DFT results

WO3 (space group P2_1/c), substitutional N impurity at the O site (N_O), 4e Wyckoff site, 2 W neighbours, mean distance 1.97 Å; HSE (remark: a charge may not be stable; an unsure finite-size correction; the carriers may be the host's own; the host's gap is unsure; not checked against measurements); trap level E_t − E_v (7+/6+) 0.02 eV; trap depth E_c − E_t (7+/6+) 3.14 eV
a bilayer of SnSSe (Se-Sn-S from the bottom) on GaSe in AbbA AcB stacking, sites lettered from the bottom, anions in capitals, strained to a common lattice; DFT-LDA (remark: not checked against measurements); energy with respect to the AbbA BaC stacking configuration 67.01 meV per unit cell; interlayer separation measured between the facing planes of atoms 3.762 Å; electrostatic potential jump from the vacuum below to the vacuum above -346.0 mV
the gas-phase dissociative ionization e⁻ + MnCp(CO)(CNMe) → Mn(CO)(CNMe)⁺ + Cp + 2 e⁻, CNMe: methyl isocyanide; r2SCAN-D4//ωB97X-D3(BJ) (remark: not checked against measurements; a ground state's spin is unsure); 0 K thermochemical threshold energy 9.43 eV
clean Rh(111) single-crystal surface, ordered monolayer of the alkyne C12H5F17 (R-C≡CH → RCC* + ½ H2, R = 1H,1H,2H,2H-perfluorodecyl), molecules packed at 2.68 per nm², 1 to a cell; r2SCAN+rVV10 on rev-vdW-DF2 geometries (remark: this kind of calculation missed its lab check; such changes were mostly too negative); change in work function after coating (Δφ) -0.13 eV
interstitial H near the interface of SiO2 on Si(111), 0.1 Å into the amorphous SiO2 from interface 1, bonded to 2 Si at charge +1, bonded to 1 Si at charge -1; HISS (remark: one site in one model; the same calculation in HSE06 missed its lab check); +1/-1 CTL with respect to the VBM of Si 0.95 eV
single V atom on freestanding 1H-MoTe2 monolayer with one Te vacancy in the top Te layer; RPBE on r2SCAN+rVV10 geometries (remark: the same calculation in r2SCAN+rVV10 missed its lab check; the top is a crossing of two electronic states); E_TS − E_free atom for penetration through the sheet -1.14 eV; energy at the through-sheet saddle point with respect to an adatom on the defect-free sheet 0.32 eV
amorphous In-Ga-Zn oxide (In:Ga:Zn = 3:2:1), O atom (neighbours Ga at 1.85 Å (which has 4 O), In at 2.07 Å (4 O), In at 2.22 Å (5 O); 2.97 Å from the defect) at an O vacancy holding one H (charge 0; as H on metal; the missing O was bonded to 4 In; nearest metals In at 2.1 Å, In at 2.1 Å, In at 2.1 Å, In at 2.6 Å and In at 2.9 Å); HSE06 on r2SCAN geometries (remark: a learned potential made the glass; it may ionize in a larger cell; this form is never the stable one in HSE06); site-projected s spin magnetisation (PAW sphere) 0.002 electrons; p contribution to the atom's net spin in its projector augmented-wave (PAW) sphere 0.048 electrons
fluorinated anatase TiO2(101), with 5.2 terminal F and 5.2 bridging F per nm², recoil ejection of TiF from the surface, kick along the outward normal to the group TiF as a whole with ligands that it shared with its neighbours, which has 5 Ti-O and 1 F-Ti bonds to the surface and whose Ti lies 2.80 Å below the highest atom, 1.16 nm² cell at 0 K; r²SCAN (remark: not checked against measurements); unrelaxed binding energy of TiF (cost of removal as a neutral unit, all atoms fixed) 18.45 eV
a-GaZnO (Ga:Zn = 1:5), O atom (bonded to 4 Zn; 4.00 Å from the defect) at an O vacancy holding one H (charge +1; as H on metal; the missing O was bonded to 5 Zn; nearest metals Zn at 1.9 Å, Zn at 2.3 Å, Zn at 2.3 Å, Zn at 2.4 Å and Zn at 2.7 Å); HSE06 on r2SCAN geometries (remark: such values missed their lab check; a learned potential made the glass); ¹⁷O C_Q 1.94 MHz
CH2CHNH2* on Al-terminated Ni2Al3(10-11); rev-vdW-DF2 (remark: this method missed its lab check); chemisorption or physisorption energy (negative if bound) -2.29 eV; ΔE_form with CH4, NH3 and H2 gases as the energy reference 0.50 eV
In-Ga-Zn oxide (amorphous, 10:1:1 metal atomic ratio), O atom (bonded to 3 In; to 4 In without the defect; 2.51 Å from the defect) at an O vacancy holding two H (charge +2; as one H on metal and a hydroxyl; the missing O was bonded to 2 In and 1 Ga; nearest metals Ga at 1.8 Å, In at 2.0 Å, In at 2.3 Å, In at 3.2 Å and In at 3.5 Å); HSE06 on r2SCAN geometries (remark: such values missed their lab check; a learned potential made the glass); ¹⁷O C_Q 5.64 MHz
near-interfacial aluminum vacancy in the Al2O3/Al0.25Ga0.75N(0001) system, 3.4 Å into the Al0.25Ga0.75N from interface 1 (Ga-face (0001) Al0.25Ga0.75N against Al2O3), site bonded to 4 N; HSE (remark: one site in one model); net magnetic moment (spin only) in charge state -2 1 μ_B; smallest N-N interatomic distance across the vacant site (charge state -2) 3.53 Å; maximum Hirshfeld spin moment on a single atom (N), charge state -2 0.76 μ_B
In-Ga-Zn oxide (amorphous, 5:1:3 metal atomic ratio), Zn atom (bonded to 3 O and 1 H; to 4 O without the defect; 1.72 Å from the defect) at an O vacancy holding one H (charge -1; as H on metal; the missing O was bonded to 2 In and 2 Zn; nearest metals In at 1.7 Å, In at 2.0 Å, Zn at 2.3 Å, Zn at 2.9 Å and Ga at 3.6 Å); r²SCAN (remark: such values missed their lab check; a learned potential made the glass; it may ionize in a larger cell; metals trap two of the electrons, and in HSE06 such forms are almost never as stable as charge +1); ⁶⁷Zn quadrupolar coupling constant C_Q -35.8 MHz; electric field gradient asymmetry parameter 0.24
monoclinic HfO2 (space group P2_1/c), Fe interstitial (Fe_i), net magnetization 2 μB (q = 0), 1 μB (q = -1); DD-r2SCAN; total mass-weighted distortion ΔQ (0/-1) 3.68 amu^½ Å; maximum atomic displacement between charge states 0 and -1 0.33 Å
unsupported (100) nanosheet comprising 6 cationic layers of orthorhombic Pca21-Hf0.5Zr0.5O2, polarization along c, alternating Hf/Zr cation planes, biaxially strained by +3%, bare surfaces; HSE06 on r2SCAN+rVV10 geometries (remark: not checked against measurements; it may have no barrier to the lower form; only metastable; the k-mesh can miss a band edge); electron affinity (EA) on the face with positive polarisation charge 2.72 eV
one Se atom on free-standing monolayer h-BN with a four-atom hole (one B and its three neighbours); transition-state theory on RPBE-D3(0) on r2SCAN+rVV10 geometries (remark: not checked against measurements; bonds of the sheet break open; only between two bound sites, not for getting free; leaving the opening costs more; rough, by a factor of ten or more; no tunnelling); log10 of the jump frequency in s⁻¹ from the landing site over the through-membrane barrier at 25 °C -10.5; log10 of the jump frequency in s⁻¹ from the landing site over the through-membrane barrier at 400 °C 2.2
a shorted capacitor of polar (Pca21) Hf0.5Zr0.5O2 (001) between Nb-ended NbN(111) electrodes, 8 cation planes thick, ordered alloy, rock-salt NbN strained to fit the film, abrupt single-domain model, polarization counted from cubic fluorite, polarized from bottom to top, with one O moved from the film's outermost layer into the electrode at the top interface, one per 79 Å², neutral cell, planes counted from the interface that the polarization points away from; r2SCAN+rVV10 (remark: not checked against measurements; an electrode reconstructed); out-of-plane component of the cation–anion relative polar displacement for cation layer 2 0.25 Å; out-of-plane component of the cation–anion relative polar displacement for cation layer 3 0.27 Å; out-of-plane component of the cation–anion relative polar displacement for cation layer 4 0.27 Å; out-of-plane component of the cation–anion relative polar displacement for cation layer 5 0.27 Å; out-of-plane component of the cation–anion relative polar displacement for cation layer 6 0.27 Å; out-of-plane component of the cation–anion relative polar displacement for cation layer 7 0.26 Å
4H-SiC (space group P63mc), B on C's site next to interstitial F, 4H polytype, charge +1, Cs symmetry; PBEsol at r2SCAN's lattice; d(B–F) at the defect 1.438 Å
H_i in a-Sn-Zn-O (Sn:Zn = 2:1); HSE06 (relaxed in HSE06) (remark: a learned potential made the glass; not checked against measurements; in r2SCAN it would probably ionise first at most sites; a larger cell would probably lower r2SCAN's barrier at some sites); lowest single-hop barrier, standard deviation over sites (q = -1, H moves among the metals) 0.30 eV
In-Ga-Zn oxide (amorphous, 2:1:3 metal atomic ratio), 13 O atoms (those within 4 Å of the defect) at an O vacancy (charge 0; the missing O was bonded to 2 In and 2 Zn; nearest metals In at 1.6 Å, Zn at 1.8 Å, In at 2.3 Å, Zn at 2.5 Å and Zn at 3.4 Å); r²SCAN (remark: not checked against measurements; a learned potential made the glass); mean initial-state ΔE_B(O 1s) relative to the same atoms with no defect -0.01 eV
the aqueous cleavage of the Ga-O bond of Ga(OH)2(H2O)-OSn(OH)3 (a cluster model of an oxide of In, Ga, Zn or Sn, such as IGZO or ITO) by HF2⁻, 3 further explicit waters, etchant at 1 mol/L, a path on which the metal first binds the new group; ωB97M-V/SMD//B3LYP-D4 (remark: this method missed its lab check; the metal has fewer neighbors than in many solids, so may react far more easily than its film; the metal may hold too few waters; ωB97M-V's barriers on metals are below measured ones; forms with a further bridge, which can be much lower, were left out); gas-phase electronic contribution to ΔG‡ at 25 °C -4.4 kJ/mol; implicit solvation term in ΔG‡ (25 °C) 39.7 kJ/mol; ZPE contribution to ΔG‡ at 25 °C 2.7 kJ/mol; thermal enthalpy term in the activation free energy at 25 °C -0.5 kJ/mol; -TΔS term in the Gibbs free energy barrier at 25 °C -1.0 kJ/mol
a-InGaO (In:Ga = 1:2), O atom (of a hydroxyl; neighbours Ga at 1.87 Å (which has 4 O), Ga at 2.20 Å (5 O), Ga at 2.31 Å (5 O); H at 1.008 Å; 1.01 Å from the defect) at interstitial H (charge +1; as a hydroxyl; nearest metals Ga at 2.2 Å, Ga at 2.4 Å, Ga at 2.7 Å, Ga at 2.7 Å and Ga at 2.8 Å), 1 eV line broadening, absolute energy scale set by the measured peak of ZnO; r2SCAN with half a core hole (remark: not checked against measurements; a learned potential made the glass; includes a lasting rearrangement of the glass); O K-edge absorption cross section at the 1st of 3 peaks 0.94 Mb; absolute height of the 2nd of 3 peaks in the oxygen K-edge absorption spectrum 1.53 Mb; O K-edge XAS peak height (absolute cross section, 3rd of 3 peaks) 0.54 Mb
silver diffusion along the CSL heterointerface of Cu(111) and β-phase Si3N4(0001), 9:1 coincidence cell, rotation angle 0°, Si3N4 strained by -0.3% and -0.3%; GGA-PBEsol (remark: the same calculation in r2SCAN missed its lab check; an idealized interface); migration energy of the Ag–vacancy pair on Cu sites along [-101] 1.15 eV; migration energy of the Ag–vacancy pair on Cu sites along [1-21] 1.15 eV
amorphous In-Ga oxide (In:Ga = 3:1), O atom (bonded to 3 In and 1 Ga; 3.52 Å from the defect) at an O vacancy (charge +2; the missing O was bonded to 3 In; nearest metals In at 2.4 Å, In at 2.6 Å, In at 2.8 Å, In at 2.8 Å and Ga at 2.9 Å); HSE06 on r2SCAN geometries (remark: such values missed their lab check; a learned potential made the glass); ¹⁷O C_Q 2.37 MHz